Within r²SCAN, In substituting for Cu at the (211) twin boundary in θ-CuAl2 (substituting on the most compressed Cu site, one solute atom per 0.74 nm²) (remark: not checked against measurements; a lower, rearranged form isn't counted) is found to have a segregation energy relative to a substitutional site in bulk CuAl₂ (negative = favorable segregation) of -0.02 eV.